Calculated properties

formula	space group	system	method	remark	result
Co<sub>2</sub>PtNi<sub>2</sub>(10-11) surface	R-3m	4.4 Å thin film	r²SCAN+rVV10	-	density of states within about 0.2 eV of the Fermi level 1.018 states/eV per atom; spin polarisation near the Fermi level -68.59 %; largest spin moment on one atom 2.138 μB
Be6NiZn	R-3m	(11-20) surface, 3.7 Å film	DFT-HSE06	-	density of states within about 0.2 eV of the Fermi level 0.291 states/eV per atom
LuIrAl	P-62m	-	vdW-DF-C09	-	density of states within about 0.2 eV of the Fermi level 0.612 states/eV per atom
MnNiSn(110) surface	F-43m	4.1 Å thin film	DFT-r2SCAN	-	density of states within about 0.2 eV of the Fermi level 0.698 states/eV per atom; largest spin moment on one atom 4.088 μB
TiCoNi4Al4	Cm	(010) surface, 6.1 Å film	DFT-r2SCAN	-	density of states within about 0.2 eV of the Fermi level 0.642 states/eV per atom
La<sub>2</sub>SnO	-	(001)-cut slab, ~9 Å thick, indexed on the ordered crystal's axes	optB88-vdW	-	density of states within about 0.2 eV of the Fermi level 0.264 states/eV per atom
PtBiSb	P213	(001) surface, 13.2 Å film	r²SCAN+SOC	-	density of states within about 0.2 eV of the Fermi level 0.311 states/eV per atom
CaAu<sub>2</sub>GaAl(100) surface	P4/nmm	8.6 Å thin film	DFT-r2SCAN	doubtful	density of states within about 0.2 eV of the Fermi level 0.359 states/eV per atom
ScZrRuCo(110) surface	F-43m	8.9 Å thin film	BEEF-vdW	-	density of states within about 0.2 eV of the Fermi level 0.855 states/eV per atom
ScPtSn	P6<sub>3</sub>mc	-	DFT-r2SCAN	-	density of states within about 0.2 eV of the Fermi level 0.645 states/eV per atom
RhCu<sub>3</sub>Ga<sub>3</sub>(0001) surface	P6<sub>3</sub>/m	8.2 Å thin film	DFT-r2SCAN	-	density of states within about 0.2 eV of the Fermi level 0.329 states/eV per atom
Sc<sub>2</sub>ZrO	Cmmm	-	DFT-PBEsol	-	density of states within about 0.2 eV of the Fermi level 0.946 states/eV per atom; mean Fermi velocity 2.881 10⁵ m/s; shear modulus (Hill average) 50.98 GPa; Young's modulus (Hill average) 131.2 GPa; Poisson's ratio (Hill average) 0.287; longitudinal speed of sound in a polycrystal 5.952 km/s